Calculated properties

At the DFT-r2SCAN level, BiSO3F (P21/m) shows a computed Eg of 3.83 eV. At the DFT-HSE06 level, TaTiC (Pmmn, #59) shows a DOS within ~0.2 eV of EF of 0.448 states/eV per atom. According to SevenNet-0 (machine-learned potential), L12 CoPt3 (remark: without LO-TO splitting) has a highest phonon wavenumber at q = 0 (without LO–TO splitting) of 111 cm-1. According to DFT (LDA), LaSrMg4 (F-43m, #216) has a ΔHf of -0.09 eV atom⁻¹. At the DFT-PBEsol level, BaSrNb2O6 (Fm-3m, #225) (P = 10 GPa) shows an atomic volume of 12.6 Å³ per atom. At the DFT-r2SCAN level, Pb4SiGe3 (R3m, #160) (fixed Sn4SiGe3 cell) shows a DOS within ~0.2 eV of EF of 0.198 states/eV per atom. According to revM06, Cd4HgS5 (R3m, #160) has a computed Eg of 2.93 eV. According to DFT-PBEsol, Ga2Si2O7 (C2/m, #12) (remark: without LO-TO splitting) has a highest phonon wavenumber at q = 0 (without LO–TO splitting) of 1192 cm-1. According to DFT-PBEsol, Fr2MoOI5 (I4mm, #107) (-1.5% uniaxial deformation along [110]) (remark: not the ground state) has a largest atomic spin magnetic moment of 0.415 Bohr magnetons, an energy difference ΔE with respect to the unstrained lattice of 0.280 meV/atom and an axial stress under uniaxial loading (tensile positive) of -0.149 GPa. According to SevenNet-l3i5+D3(BJ) (machine-learned potential), LuGaCO (R-3m, #166) has a VRH shear modulus G of 84.09 GPa, a polycrystalline Young's modulus (Hill) of 213.6 GPa, an elastic stiffness c11 of 283.2 GPa, an elastic stiffness c12 of 95.63 GPa, an elastic stiffness c13 of 100.4 GPa and an elastic stiffness c33 of 236.3 GPa. According to DFT-r2SCAN, Nb4Cr (I4/m, #87) has an incompressibility of 183 GPa. At the EAM (force field) level, B2 NiAl (Pm-3m) (+4.5% shear strain between [001] and [110]) (remark: without LO-TO splitting) shows a highest phonon wavenumber at q = 0 (without LO–TO splitting) of 352 cm-1. At the DFT-PBEsol level, AgRhSe2 (R3m, #160) (remark: without LO-TO splitting) shows a highest phonon wavenumber at q = 0 (without LO–TO splitting) of 256 cm-1. At the rev-vdW-DF2 level, Pb3Cd2S5 (R-3m) shows a directional harmonic mean hole mass ⟨1/mh*⟩⁻¹ of 0.595 m_0. According to DFT-PBEsol, Mg2Ru3In (Cmmm, #65) (remark: without LO-TO splitting) has a highest phonon wavenumber at q = 0 (without LO–TO splitting) of 332 cm-1. At the rVV10 level, ZrNb2ReS8 (P3m1, #156) (+1.6% (0001) biaxial strain, out-of-plane dimension fixed) shows a mean nearest-neighbour (NN) spacing of 2.522 Å, a min. Re–1NN distance of 2.461 Å and a longest Re–X distance (X = first-shell neighbor) of 2.463 Å.